Crystal; Symmetry; System; Method; Remark; Result
Nb; Im-3m; -; AM05; -; "density of states within about 0.2 eV of the Fermi level 1.462 states/eV per atom; mean Fermi velocity 5.797 10⁵ m/s"
HoNiGe; No. 62; -; GGA-PBE; 4f levels left out; computed gap between filled and empty bands at the mesh's k-points, which can be wider than the band gap (0 if under 0.1 eV) 0.00 eV
CoNiGeSi; P21/m; +2% biaxial strain in the (010) plane; GGA-PBEsol; -; "lattice constant a 5.346 Å; lattice constant b 3.098 Å; lattice constant c 5.952 Å; density 7.355 g/cm³; mean distance to the nearest neighbour 2.287 Å; shortest distance from Ni to its first shell of neighbours 2.293 Å"
matlockite (PbFCl); -; +3% biaxial strain parallel to (001), zero out-of-plane strain; GGA-PBE; without LO-TO splitting; top optical phonon 260 cm-1